{"formula": "Rb2SrOsO6", "sg": "Fm-3m, no. 225", "xc": "PBEsol", "density [g cm⁻³]": 5.653, "average nearest-neighbor distance [angstrom]": 2.160, "a [angstrom]": 8.618, "⟨d_NN⟩ (Rb site, 12-fold coordination) [angstrom]": 3.061}
{"formula": "Au3PSSe3", "sg": "Cm, no. 8", "xc": "r2SCAN", "density [g cm⁻³]": 7.739, "average nearest-neighbor distance [angstrom]": 2.284, "a [angstrom]": 9.886, "cell length b [angstrom]": 7.865, "lattice constant c [angstrom]": 6.576, "conventional unit cell angle β [deg]": 131.6}
{"formula": "Pd2Al3Sn", "sg": "Pn-3m, no. 224", "xc": "r2SCAN", "density [g cm⁻³]": 6.214, "average nearest-neighbor distance [angstrom]": 2.616, "a [angstrom]": 6.041, "mean nearest-neighbour (NN) distance of aluminum for a coordination number of 4 [angstrom]": 2.616, "mean nearest-neighbour (NN) distance of tin for a coordination number of 4 [angstrom]": 2.616}
{"formula": "TiSiO4", "sg": "I41md", "xc": "r2SCAN", "density [g cm⁻³]": 4.266, "average nearest-neighbor distance [angstrom]": 1.787, "a [angstrom]": 6.180, "lattice constant c [angstrom]": 5.705, "mean nearest-neighbour (NN) distance of titanium for a coordination number of 6 [angstrom]": 1.940}
{"formula": "Sr4MgZnAl2In4", "sg": "P1", "xc": "r2SCAN", "density [g cm⁻³]": 4.724, "average nearest-neighbor distance [angstrom]": 3.003, "a [angstrom]": 6.337, "cell length b [angstrom]": 6.340, "lattice constant c [angstrom]": 9.400, "mean nearest-neighbour (NN) distance of magnesium for a coordination number of 4 [angstrom]": 2.956}
{"formula": "TaNb3C2P2", "sg": "P3m1", "xc": "r2SCAN", "density [g cm⁻³]": 8.321, "average nearest-neighbor distance [angstrom]": 2.310, "a [angstrom]": 3.302, "lattice constant c [angstrom]": 11.54, "⟨d_NN⟩ (Ta site, 3-fold coordination) [angstrom]": 2.211}
{"formula": "NaPt2S3", "sg": "R-3m, no. 166", "xc": "HSE06", "density [g cm⁻³]": 6.760, "average nearest-neighbor distance [angstrom]": 2.455, "a [angstrom]": 7.048, "lattice constant c [angstrom]": 17.45, "⟨d_NN⟩ (S site, 3-fold coordination) [angstrom]": 2.348}
{"formula": "TiW2Ru", "sg": "Immm, no. 71", "xc": "r2SCAN", "density [g cm⁻³]": 14.06, "average nearest-neighbor distance [angstrom]": 2.677, "a [angstrom]": 3.115, "cell length b [angstrom]": 4.355, "lattice constant c [angstrom]": 8.993, "⟨d_NN⟩ (W site, 14-fold coordination) [angstrom]": 2.886}
{"formula": "HfMoSn2S8", "sg": "C2/m, no. 12", "xc": "r2SCAN", "density [g cm⁻³]": 4.600, "average nearest-neighbor distance [angstrom]": 2.485, "a [angstrom]": 12.62, "cell length b [angstrom]": 7.418, "lattice constant c [angstrom]": 7.089, "conventional unit cell angle β [deg]": 123.3}
{"formula": "TiTaSi3C5", "sg": "P3m1, no. 156", "xc": "r2SCAN", "density [g cm⁻³]": 5.300, "average nearest-neighbor distance [angstrom]": 1.928, "a [angstrom]": 3.183, "lattice constant c [angstrom]": 13.33, "⟨d_NN⟩ (Ta site, 4-fold coordination) [angstrom]": 2.056}
{"formula": "CaHf2Pt2", "sg": "I4/mmm", "xc": "r2SCAN", "density [g cm⁻³]": 11.56, "average nearest-neighbor distance [angstrom]": 2.821, "a [angstrom]": 4.582, "lattice constant c [angstrom]": 10.77, "⟨d_NN⟩ (Hf site, 4-fold coordination) [angstrom]": 2.673}
{"formula": "SrPdH2", "sg": "R-3m, no. 166", "xc": "r2SCAN", "density [g cm⁻³]": 4.716, "average nearest-neighbor distance [angstrom]": 1.867, "a [angstrom]": 4.250, "lattice constant c [angstrom]": 13.24, "⟨d_NN⟩ (Sr site, 6-fold coordination) [angstrom]": 2.516}
{"formula": "CrCu3Te4", "sg": "P-43m, no. 215", "xc": "r2SCAN", "density [g cm⁻³]": 5.995, "average nearest-neighbor distance [angstrom]": 2.569, "a [angstrom]": 5.931, "mean nearest-neighbour (NN) distance of tellurium for a coordination number of 4 [angstrom]": 2.569}
{"formula": "Cs2NaIrCl6", "sg": "Fm-3m, no. 225", "case": "under uniaxial strain of -0.8% in the [110] direction", "xc": "r2SCAN", "density [g cm⁻³]": 4.216, "average nearest-neighbor distance [angstrom]": 2.660, "minimum first-shell coordination distance d_min of Cs [angstrom]": 3.624, "longest Cs bond length in the first coordination shell [angstrom]": 3.661, "mean transverse strain ε_trans [%]": 0.212}
{"formula": "TaNb3Co4Si4", "sg": "P-43m", "xc": "HSE06", "density [g cm⁻³]": 7.766, "average nearest-neighbor distance [angstrom]": 2.410, "a [angstrom]": 5.569, "mean nearest-neighbour (NN) distance of niobium for a coordination number of 4 [angstrom]": 2.410, "mean nearest-neighbour (NN) distance of tantalum for a coordination number of 4 [angstrom]": 2.415}
{"formula": "Th4N4BrCl3", "sg": "I4mm, no. 107", "xc": "r2SCAN", "density [g cm⁻³]": 8.086, "average nearest-neighbor distance [angstrom]": 2.655, "a [angstrom]": 5.787, "lattice constant c [angstrom]": 14.35, "mean nearest-neighbour (NN) distance of chlorine for a coordination number of 13 [angstrom]": 3.348, "mean nearest-neighbour (NN) distance of bromine for a coordination number of 13 [angstrom]": 3.367}
{"formula": "BaSrZr2O6", "sg": "R3, no. 146", "xc": "r2SCAN", "density [g cm⁻³]": 5.350, "average nearest-neighbor distance [angstrom]": 2.160, "a [angstrom]": 5.728, "lattice constant c [angstrom]": 16.50, "mean nearest-neighbour (NN) distance of strontium for a coordination number of 6 [angstrom]": 2.532, "mean nearest-neighbour (NN) distance of barium for a coordination number of 6 [angstrom]": 2.718}
{"formula": "TlAlCl2F4", "sg": "C2/m, no. 12", "xc": "r2SCAN", "density [g cm⁻³]": 4.892, "average nearest-neighbor distance [angstrom]": 1.994, "a [angstrom]": 9.673, "cell length b [angstrom]": 6.307, "lattice constant c [angstrom]": 4.828, "conventional unit cell angle β [deg]": 119.3}
{"formula": "BaCuAs2", "sg": "Cmcm, no. 63", "xc": "r2SCAN", "density [g cm⁻³]": 6.372, "average nearest-neighbor distance [angstrom]": 2.738, "a [angstrom]": 4.711, "cell length b [angstrom]": 17.05, "lattice constant c [angstrom]": 4.552, "⟨d_NN⟩ (Cu site, 5-fold coordination) [angstrom]": 2.553}
{"formula": "Ba2HgGe", "sg": "Fm-3m, no. 225", "xc": "r2SCAN", "density [g cm⁻³]": 6.634, "average nearest-neighbor distance [angstrom]": 3.545, "a [angstrom]": 8.186, "⟨d_NN⟩ (Ba site, 8-fold coordination) [angstrom]": 3.545}
{"formula": "AuInS2", "sg": "P-4m2, no. 115", "xc": "r2SCAN", "density [g cm⁻³]": 6.472, "average nearest-neighbor distance [angstrom]": 2.502, "a [angstrom]": 4.067, "lattice constant c [angstrom]": 5.831, "⟨d_NN⟩ (Au site, 4-fold coordination) [angstrom]": 2.503}
{"formula": "Zr8SeS3", "sg": "Imm2, no. 44", "xc": "r2SCAN", "density [g cm⁻³]": 6.016, "average nearest-neighbor distance [angstrom]": 2.674, "a [angstrom]": 3.460, "cell length b [angstrom]": 24.04, "lattice constant c [angstrom]": 6.005, "mean nearest-neighbour (NN) distance of sulfur for a coordination number of 6 [angstrom]": 2.668}
{"formula": "Sn3ZrSe8", "sg": "P-3m1, no. 164", "xc": "r2SCAN+rVV10", "density [g cm⁻³]": 5.710, "average nearest-neighbor distance [angstrom]": 2.707, "a [angstrom]": 3.816, "lattice constant c [angstrom]": 24.89, "⟨d_NN⟩ (Sn site, 6-fold coordination) [angstrom]": 2.711}
{"formula": "Zn3InSnSe2", "sg": "R-3m", "xc": "PBEsol", "density [g cm⁻³]": 7.012, "average nearest-neighbor distance [angstrom]": 2.697, "a [angstrom]": 5.736, "lattice constant c [angstrom]": 14.65, "⟨d_NN⟩ (Zn site, 2-fold coordination) [angstrom]": 2.613}